Calculated properties

monoclinic Al2GaInSb4 [Cm, No. 8], +1% uniaxial strain along [001] | DFT-PBEsol | lattice constant a: 14.55 Å | unit cell dimension b: 4.391 Å | c: 7.710 Å | density ρ: 4.967 g/cm^3 | mean NN distance: 2.671 Å | shortest In–neighbor distance in the first coordination shell: 2.784 Å
CoNi$_3$Ge$_2$Si$_2$ [Pm], +0.8% biaxial strain in the (010) plane | DFT-PBE | lattice constant a: 5.409 Å | unit cell dimension b: 3.242 Å | c: 5.870 Å | density ρ: 7.040 g/cm^3 | mean NN distance: 2.319 Å | shortest Si–neighbor distance in the first coordination shell: 2.273 Å